{"formula": "Sc3SbSe2", "sg": "P-3m1", "xc": "DFT (r2SCAN)", "mean interband contribution to Im ε between 800 and 2500 nm": 13.8, "mean absorption cross section per unit volume of a small sphere in water at wavelengths from 700 to 1350 nm [μm² per μm³]": 13.8, "mean absorption cross section per unit volume of a small sphere in water at wavelengths from 400 to 700 nm [μm² per μm³]": 20.5}
{"formula": "CaAg2GeSe4", "sg": "I222", "xc": "r2SCAN+rVV10", "net magnetization [μB per atom]": 0.0}
{"formula": "ScTi2O5(31-4) slab", "sg": "C2/c", "xc": "DFT (r2SCAN)", "work function Φ [eV]": 4.2}
{"formula": "RbLiCdSe2", "sg": "I-4m2", "xc": "DFT (r2SCAN)", "E_f [eV per atom]": -1.2}